First-principles data

## formation of solid molybdenum from Mo(CH₂CHCH₂)₄(g) and 2 H₂(g) with release of 6 C₂H₄(g)
ωB97M-V with measured sublimation enthalpies results
remark: this method missed its lab check
reaction enthalpy at 298 K: -0.59 eV

## gas-phase reaction Ti(SiH3)Cl3 → Ti(SiH3)Cl2 + Cl
a collision-limit estimate on ωB97M-V//PBE0-D3(BJ) results
remark: not checked against measurements
log10 of an upper bound on the high-pressure rate constant in s⁻¹ at 200 °C: -26.4
log10 of an upper bound on the high-pressure rate constant in s⁻¹ at 300 °C: -18.7
log10 of an upper bound on the high-pressure rate constant in s⁻¹ at 400 °C: -13.3